Computed values

Crystal	Symmetry	System	Theory	Remark	Substitution energy [eV]
Ag₂Bi₂O₂SSe	No. 99	substitutional Te on the Se site, 1 of 4 replaced	LDA	doubtful: it includes the strain energy of another functional's geometry	0.43
Sc₂PBi	No. 194	substitutional Sb on the Bi site, 1 of 8 replaced	PET-OMat-S (machine-learned potential)	-	-0.48